AMSET (r2SCAN's bands fitted to HSE06's, with spin-orbit coupling) gives orthorhombic KNbN2 [Pna2_1, orthorhombic] a μh (p = 10¹⁹ cm⁻³, 300 K, AMSET) of 30 cm²/(V s), a hole POP scattering rate at room temperature (undoped crystal) of 33.2 per ps and a polar optical phonon (POP) fraction of intrinsic hole scattering at room temperature of 90 %.

AMSET (r2SCAN's bands fitted to HSE06's, with spin-orbit coupling) gives monoclinic GaPN2 [Cc, monoclinic] a μh (p = 10¹⁹ cm⁻³, 300 K, AMSET) of 73 cm²/(V s), a hole POP scattering rate at room temperature (undoped crystal) of 20.6 per ps and a polar optical phonon (POP) fraction of intrinsic hole scattering at room temperature of 90 %.